DFT results

monoclinic CrAs2O7 (#4) by r2SCAN meta-GGA => volume 14 Å³ per atom
cubic Cd2CoO4 (#227) by r2SCAN+U => magnetic moment 0.0 μB per atom
KSrTiOsO6 (Fddd) by HSE06 hybrid DFT => calculated least direct gap 1.84 eV, density 6.45 g/cm³
monoclinic Li2MnS3 (#12) by GGA-PBE => volume 16 Å³ per atom
CsTaO2F2 (P-62m) by r2SCAN+rVV10 => calculated least direct gap 4.50 eV
orthorhombic HfOsB (#62) by r2SCAN meta-GGA => formation energy -0.6 eV per atom
tetragonal NaInTe2 (#140) by r2SCAN+rVV10 => density 5.29 g/cm³, energy above competing phases -20 meV/atom, cohesive energy 2.93 eV/atom
triclinic (C4N2Cl4)(Cl2)2 (#2) by r2SCAN+D4 => magnetic moment 0.0 μB per atom
monoclinic Fe2OBr4 (#12) by PBE+U => magnetic moment 0.0 μB per atom
trigonal CsTlTa2S6 (#156) by r2SCAN meta-GGA => density 5.48 g/cm³, energy above competing phases 51 meV/atom, cohesive energy 4.76 eV/atom
monoclinic Rb3VCl5 (#11) by r2SCAN+rVV10 => formation energy -2.1 eV per atom
triclinic TlSi2BTe6 (#1) by HSEsol => calculated least direct gap 2.11 eV, density 5.76 g/cm³, energy above competing phases 46 meV/atom
orthorhombic KTe2Cl (#63) by optB86b-vdW => formation energy -1.0 eV per atom
triclinic Ag2CrF6 (#1) by r2SCAN+U => density 4.94 g/cm³, energy above competing phases 37 meV/atom
tetragonal LiNi4As2 (#136) by r2SCAN meta-GGA => volume 13 Å³ per atom
SrBiF7 (P21) by r2SCAN meta-GGA => density 4.60 g/cm³, energy above competing phases -49 meV/atom, cohesive energy 3.89 eV/atom
tetragonal RbBa4Sb3O (#140) by r2SCAN+rVV10 => calculated band gap 1.2 eV
monoclinic SiPH6I (#8) by r2SCAN+D4 => formation energy -0.1 eV per atom
monoclinic RbNbMo2S3 (#11) by GGA-PBE => volume 24 Å³ per atom
orthorhombic Ca2Pt2Ag (#71) by r2SCAN meta-GGA => magnetic moment 0.0 μB per atom
GdFeO3-type bismuth manganese trioxide by r2SCAN meta-GGA => density 8.58 g/cm³, energy above competing phases 46 meV/atom, cohesive energy 4.47 eV/atom; vs lab value: BiMnO3 (perovskite): density = 8.43 g/cm³ (from unit-cell volume)
rock-salt CaTe (Fm-3m) by HSEsol => magnetic moment 0.0 μB per atom
tetragonal K2TeBr4 (#123) by r2SCAN meta-GGA => magnetic moment 0.0 μB per atom
triclinic C10S4Cl4 (#2) by HSE06 hybrid DFT => calculated least direct gap 2.41 eV
Sr10Mn7Re8O44 (P-3) by r2SCAN+U => volume 14 Å³ per atom
MgS2 (I4/mcm) by r2SCAN meta-GGA => magnetic moment 0.0 μB per atom
tetragonal Rb3BiF6 (#87) by r2SCAN meta-GGA => magnetic moment 0.0 μB per atom
rhombohedral BaGd2Th2O8 (#166) by r2SCAN meta-GGA => largest atomic moment 6.85 μB, magnetisation 0.00 T, lead of parallel spins over the best other order -2 meV per magnetic atom
tetragonal ordered BaHg0.5Cd0.5Te2 (#121) by HSE06 hybrid DFT => calculated least direct gap 1.78 eV, density 6.79 g/cm³, energy above competing phases 68 meV/atom
hexagonal LaPtP (#194) by HSE06 hybrid DFT => formation energy -1.6 eV per atom
tetragonal KCuNi2S4 (#119) by r2SCAN meta-GGA => formation energy -0.5 eV per atom
tetragonal Mg5N2TeBr2 (#139) by r2SCAN+rVV10 => magnetic moment 0.0 μB per atom